We ran r2SCAN+U on monoclinic CeTaO4 (P21/c) and found that its magnetic moment per atom is 0.17 μ_B/atom.